Calculated properties

A Si vacancy in 3C-SiC (space group F-43m, cubic) (net spin 2 μB at charge 0 and 3 μB at charge -1, in a metastable form at charge 0) was studied in DD-r²SCAN (remark: may be a broken-symmetry spin state), where its mass-weighted displacement ΔQ between charge states 0 and -1 equals 0.66 amu^½ Å and its maximum atomic displacement between charge states 0 and -1 equals 0.05 Å.